First-principles data

Calculations on Y₂Mo₂O₇ pyrochlore (biaxially strained by -1% in the (001) plane) with DFT-HSE06 yield a calculated band gap of 0.00 eV.